At the HSE06 level, InGaAl2N4 [R3m] (-3.6% equibiaxial strain in (0001)) shows a calculated energy band gap of 1.95 eV.
At the rev-vdW-DF2 level, Ti3Ru4Al [R-3m] (remark: doubtful: it includes the strain energy of another functional's geometry) shows an enthalpy of formation of -0.78 eV per atom.